K2Ag2TiS4 (C222) by HSE12s+SOC => calculated band gap E_g 2.60 eV